{"compound": "Bi-for-S substitution in a freestanding 1T-phase SnS2 monolayer", "method": "r2SCAN+rVV10", "remark": "the same atoms are lower as another defect; such values missed their lab check", "transition level ε(2+/+) measured from the VBM [eV]": -0.11, "transition level ε(2+/+) measured down from the CBM [eV]": 2.06, "defect level ε(+2/+1) with respect to the vacuum level [eV]": -7.22}
{"compound": "alpha-Al2O3", "space_group": "R-3c", "system": "As on Al's site", "method": "r2SCAN with HSE06 band edges", "remark": "an unsure finite-size correction; the host's gap may be too narrow", "transition level ε(2−/4−) measured from the VBM [eV]": 7.62, "transition level ε(2−/4−) measured down from the CBM [eV]": 0.49}
{"compound": "2H-MoS2", "system": "phosphorus-on-molybdenum substitution", "method": "DD-RSH-CAM", "remark": "a less sure level; this method missed its lab check", "transition level ε(0/−) measured from the VBM [eV]": 0.32, "transition level ε(0/−) measured down from the CBM [eV]": 1.15}
{"compound": "ordered Hf0.5Zr0.5O2", "space_group": "P2_1", "system": "aluminum at an interstitial site, chemically ordered alloy", "method": "G₀W₀@r2SCAN + r2SCAN relaxation energies", "remark": "a lower state may be missing; a charge may not be stable; the host's gap may be too narrow; the carriers probably lie mostly on the host's atoms; not converged with the cell's size; not checked against measurements", "transition level ε(+/0) measured from the VBM [eV]": 5.04, "transition level ε(0/−) measured from the VBM [eV]": 5.00}
{"compound": "polar orthorhombic HfO2", "space_group": "Pca2_1", "system": "fluorine-on-oxygen substitution, substitutional site 4a, first coordination shell 3 × Hf and 1 × O, average site-to-neighbour distance 2.21 Å", "method": "DFT-HSE06", "remark": "the host's gap may be too narrow; this method missed its lab check", "transition level ε(+/−) measured from the VBM [eV]": 5.54, "transition level ε(+/−) measured down from the CBM [eV]": 0.54}
{"compound": "alpha-GeTe", "system": "antimony-on-tellurium substitution", "method": "HSE06 + a hydrogenic model with r2SCAN's band mass", "remark": "spin-orbit coupling matters here, and is left out; this method missed its lab check", "transition level ε(0/−) measured from the VBM [eV]": 0.00, "transition level ε(0/−) measured down from the CBM [eV]": 0.73}
{"compound": "InGaZnO4", "space_group": "P2/m", "system": "lithium–aluminum defect pair (Li_Zn–Al_Zn), cation-ordered structure, lowest-energy configuration for each charge state", "method": "HSEsol", "remark": "not checked against measurements", "transition level ε(+/0) measured from the VBM [eV]": 0.12, "shift per unit pressure of the (+1/0) defect level measured from the valence band edge, E_T − E_V [meV/GPa]": -23, "shift per unit pressure of the (+1/0) trap depth measured from the conduction band edge, E_C − E_T [meV/GPa]": 46}
{"compound": "3C-SiC", "space_group": "F-43m", "system": "chlorine at an interstitial site", "method": "G₀W₀@r2SCAN + r2SCAN relaxation energies", "remark": "a lower state may be missing; not converged with the cell's size; not checked against measurements", "transition level ε(+/0) measured from the VBM [eV]": 2.27}
{"compound": "tellurantimony (Sb2Te3)", "system": "zinc-on-antimony substitution", "method": "HSE06 + a hydrogenic model with r2SCAN's band mass", "remark": "an unsure finite-size correction; spin-orbit coupling matters here, and is left out; this method missed its lab check", "transition level ε(0/−) measured from the VBM [eV]": 0.00, "transition level ε(0/−) measured down from the CBM [eV]": 0.43}
{"compound": "rhombohedral YOF", "system": "sulfur-on-oxygen substitution", "method": "G₀W₀@r2SCAN + r2SCAN relaxation energies", "remark": "the host's gap may be too narrow; the carriers probably lie mostly on the host's atoms; not converged with the cell's size; not checked against measurements", "transition level ε(2+/0) measured from the VBM [eV]": 2.23}
{"compound": "zinc blende Si0.5Ge0.5", "space_group": "F-43m", "system": "selenium-on-silicon substitution, alloy with ordered site occupancy, spin-only moment 1 μ_B at charge state +1, 0 μ_B at charge state 0", "method": "DFT-r2SCAN", "remark": "this method missed its lab check", "transition level ε(+/0) measured from the VBM [eV]": 0.51, "transition level ε(+/0) measured down from the CBM [eV]": 0.26}
{"compound": "N on O's site in amorphous In-Ga-Zn oxide (In:Ga:Zn = 2:1:3)", "system": "at an O site originally bonded to Zn at 1.98 Å, Zn at 2.02 Å, In at 2.07 Å, In at 2.23 Å", "method": "DFT-r2SCAN", "remark": "a learned potential made the glass; not checked against measurements, and a related check on crystals missed; one site in one model", "transition level ε(+/−) measured from the VBM [eV]": 0.35}
{"compound": "wurtzite GaN", "space_group": "P63mc", "system": "Ga on N's site, net spin 1 μB at charge +3 and 2 μB at charge +2, in a metastable form at charge +2", "method": "DFT-HSE06", "remark": "one charge is never the lowest (negative U)", "transition level ε(3+/2+) measured from the VBM [eV]": 1.05, "transition level ε(3+/2+) measured down from the CBM [eV]": 2.16}
{"compound": "wurtzite AlN", "system": "hafnium-on-aluminum substitution", "method": "DD-RSH-CAM", "remark": "spin-orbit coupling matters here, and is left out; less sure for a partly filled d or f shell; a lower state may be missing; a charge may not be stable; this method missed its lab check", "transition level ε(0/−) measured from the VBM [eV]": 6.21, "transition level ε(0/−) measured down from the CBM [eV]": 0.18}
{"compound": "zinc blende BP", "system": "chlorine-on-phosphorus substitution", "method": "G₀W₀@r2SCAN + r2SCAN relaxation energies", "remark": "not converged with the cell's size; not checked against measurements", "transition level ε(2+/+) measured from the VBM [eV]": 0.82, "transition level ε(+/0) measured from the VBM [eV]": 1.60}
{"compound": "Al7BN8", "space_group": "Cm", "system": "Be on B's site, an ordered alloy", "method": "r2SCAN with HSE06 band edges + a polaron self-interaction correction", "remark": "the host's gap may be too narrow; this method missed its lab check", "transition level ε(0/−) measured from the VBM [eV]": 1.06, "transition level ε(0/−) measured down from the CBM [eV]": 4.02}